First-principles data

PbGaIO6 in P312, #149 / r²SCANh / magnetic moment 0.0 μ_B/atom
Zr2CSe MAX phase in P63/mmc / r²SCAN+rVV10 / magnetic moment 0.0 μ_B/atom
Ti3Sn2 in R-3m / DFT-r2SCAN / magnetic moment 0.8 μ_B/atom
SrCa(CO3)2 in P21, #4 / DFT-r2SCAN / magnetic moment 0.0 μ_B/atom
vacancy-ordered double perovskite potassium hexachlorotitanate in Fm-3m, #225 / DFT-r2SCAN / magnetic moment 0.0 μ_B/atom
LiIrS2 in P3m1, #156 / r²SCAN+rVV10 / magnetic moment 0.0 μ_B/atom
VSiF6 in P-31c / r²SCAN+U / magnetic moment 0.0 μ_B/atom
Ti2Al in P63/mmc, #194 / DFT-r2SCAN / magnetic moment 0.0 μ_B/atom
tin ditelluride in P-3m1, #164 / r²SCAN+rVV10 / magnetic moment 0.0 μ_B/atom
Mn3RuSnSb3 in C2/c, #15 / DFT-r2SCAN / magnetic moment 1.3 μ_B/atom
LiVB4 in P6/mmm, #191 / DFT-r2SCAN / magnetic moment 0.0 μ_B/atom
MnFeRhP in I-4, #82 / DFT-r2SCAN / magnetic moment 1.6 μ_B/atom